Calculated properties

PBEsol ΔSCF on r²SCAN+rVV10 geometries predicts that a surface Si atom (bonded to 3 N, and to F of the adsorbate; 0.3 Å below the adsorbate-free surface's top heavy atom; one of 3 alike) beside the adsorbed product of the step WF5* → WF4* + F* (earlier: WF6 dissociates at its bond to F) on pristine (0001) facet of β-phase Si₃N₄ (coverage 0.67 per nm²) (remark: its lab check passed, but had no case like this; the surface is metastable, as it has a lower form; the product may have lower forms) has an EB(Si 2p3/2) (adsorbate-free surface E_vac = 0, calibrated to one experimental line) of 107.94 eV and a silicon 2p3/2 core-electron binding energy shift (ΔCEBE) from the same level in the substrate of 1.21 eV.